DFT results

r2SCAN+rVV10 gives a freestanding (011)-oriented monoclinic Hf₀.₅Zr₀.₅O₂ (P21/c) thin film with a thickness of 8 cation layers (Hf and Zr in alternate planes, with 3 × (O replaced by 2 F) on each face per 38 Å² cell) (remark: not checked against measurements) a CN_eff (cation layer 1 from the surface, two-face average) of 5.9, a CN_eff (cation layer 2 from the surface, two-face average) of 6.75, a CN_eff (cation layer 3 from the surface, two-face average) of 6.7 and a CN_eff (cation layer 4 from the surface, two-face average) of 6.5. PBEsol gives the band of the C-C stretch of CH bonded to two C and Ru (the lower in wavenumber of 2 such; one mode per cell) at the reacting site after the step O-H* + RuCp2 → O-Ru(C5H5)* + CpH on hydroxylated monoclinic HfO₂(-111) with terminal and bridging OH densities of 2.3 and 2.3 nm⁻² respectively (1.3 nm² cell) (remark: not checked against measurements; the product may have lower forms) an IR intensity per cell from the dynamic dipole normal to the surface of 7.5 km/mol. r2SCAN+rVV10 gives Pt(MeCp)Me3 adsorbed on bare rutile TiO2(110) (coverage 0.87 per nm², intact) (remark: not checked against measurements; depends on the slab's thickness) an Ead (negative values indicate attraction to the surface) of -1.18 eV. r2SCAN predicts that an additional N atom in a-TiN (in one cell, at the most stable site, with nearby atoms Ti 1.89, Ti 1.96, Ti 1.98, Ti 1.98 Å away, without zero-point energy) (remark: not checked against measurements; a learned potential made the glass) has a solution energy per atom at the energetically most favourable site, relative to N₂(g) of -2.35 eV.